DFT results

- tetragonal YMg2Pt3 (P4/mmm, #123): r2SCAN meta-GGA field gradient Vzz (Y) 2.27 ×10²¹ V/m², field gradient's asymmetry (Y) 0.00, field gradient Vzz (Mg) 0.53 ×10²¹ V/m², field gradient's asymmetry (Mg) 0.00, quadrupole coupling size (Mg) 2.57 MHz, highest NQR line (Mg) 0.771 MHz
- YAg3In2 (C2/m): r2SCAN meta-GGA field gradient Vzz (Y) 1.94 ×10²¹ V/m², field gradient's asymmetry (Y) 0.40
- beta-ZrNI: r2SCAN+rVV10 field gradient Vzz (Zr) 0.57 ×10²¹ V/m², field gradient's asymmetry (Zr) 0.00, quadrupole coupling size (Zr) 2.42 MHz, highest NQR line (Zr) 0.725 MHz, field gradient Vzz (N) -1.28 ×10²¹ V/m², field gradient's asymmetry (N) 0.00
- monoclinic Co4InO8 (C2/m, #12): r2SCAN+U field gradient Vzz (In) -9.51 ×10²¹ V/m², field gradient's asymmetry (In) 0.49, quadrupole coupling size (In) 178 MHz, highest NQR line (In) 29.0 MHz
- monoclinic (H3O)Ga(H5O2)F5·2H2O (Pc, #7): r2SCAN+rVV10 field gradient Vzz (Ga) 3.99 ×10²¹ V/m², field gradient's asymmetry (Ga) 0.18, quadrupole coupling size (Ga) 16.5 MHz, highest NQR line (Ga) 8.29 MHz
- rhombohedral Mg2Pd3Si (R-3m, #166): r2SCAN meta-GGA field gradient Vzz (Mg) -0.77 ×10²¹ V/m², field gradient's asymmetry (Mg) 0.00, quadrupole coupling size (Mg) 3.73 MHz, highest NQR line (Mg) 1.12 MHz, field gradient Vzz (Pd) -10.9 ×10²¹ V/m², field gradient's asymmetry (Pd) 0.83
- tetragonal Ir2MoAl (P4/mmm, #123): r2SCAN meta-GGA field gradient Vzz (Mo) 2.00 ×10²¹ V/m², field gradient's asymmetry (Mo) 0.00, quadrupole coupling size (Mo) 1.06 MHz, highest NQR line (Mo) 0.319 MHz, field gradient Vzz (Al) -0.33 ×10²¹ V/m², field gradient's asymmetry (Al) 0.00
- La2RhAg2 (C2/m): r2SCAN meta-GGA field gradient Vzz (Rh) -10.6 ×10²¹ V/m², field gradient's asymmetry (Rh) 0.45
- alpha-LiNH2 (I-4): r2SCAN meta-GGA field gradient Vzz (N) -7.25 ×10²¹ V/m², field gradient's asymmetry (N) 0.86, quadrupole coupling size (N) 3.58 MHz, highest NQR line (N) 3.46 MHz
- monoclinic PuSeF (P2_1/m, #11): r2SCAN meta-GGA field gradient Vzz (Se) -2.94 ×10²¹ V/m², field gradient's asymmetry (Se) 0.96, field gradient Vzz (F) -2.00 ×10²¹ V/m², field gradient's asymmetry (F) 0.13
- monoclinic La2Co2Zn2C (C2/m, #12): r2SCAN meta-GGA field gradient Vzz (C) -2.77 ×10²¹ V/m², field gradient's asymmetry (C) 0.24
- rhombohedral BaPdGaSn (R3m, #160): r2SCAN meta-GGA field gradient Vzz (Ba) -8.37 ×10²¹ V/m², field gradient's asymmetry (Ba) 0.00, quadrupole coupling size (Ba) 47.8 MHz, highest NQR line (Ba) 23.9 MHz, field gradient Vzz (Pd) 5.65 ×10²¹ V/m², field gradient's asymmetry (Pd) 0.00
- UOs3 (Pm-3m): r2SCAN meta-GGA field gradient Vzz (U) 0.00 ×10²¹ V/m²
- tetragonal La2MgZn4Ge3 (P-4m2, #115): r2SCAN meta-GGA field gradient Vzz (La) -7.35 ×10²¹ V/m², field gradient's asymmetry (La) 0.85, quadrupole coupling size (La) 36.6 MHz, highest NQR line (La) 7.24 MHz, field gradient Vzz (Mg) -2.41 ×10²¹ V/m², field gradient's asymmetry (Mg) 0.00
- Rh3PtSn (P-1): r2SCAN meta-GGA field gradient Vzz (Sn) 6.80 ×10²¹ V/m², field gradient's asymmetry (Sn) 0.99
- MnPd5Cu6 (Immm): r2SCAN meta-GGA field gradient Vzz (Mn) 2.88 ×10²¹ V/m², field gradient's asymmetry (Mn) 0.32, quadrupole coupling size (Mn) 23.0 MHz, highest NQR line (Mn) 6.76 MHz